Calculated properties

(110)-oriented tetragonal Cu1 Ga1 Hg2 Se4 surface (space group I-4), terminated by Se over HgGa and, on the other side, terminated by Se over CuHg / r2SCAN+rVV10 / average surface formation energy: 0.48 J m-2 / mean surface stress (fxx + fyy)/2 (tension positive): 0.4 N/m